According to DFT (LDA), Sn substituting for Al in InAlPAs (I212121) (1 in 8) (remark: doubtful: it includes the strain energy of another functional's geometry) has an energy of substitution of 1.82 eV.

At the DFT-HSE06 level, Na2AlF5 (C2/m, No. 12) shows a theoretical energy gap of 8.68 eV.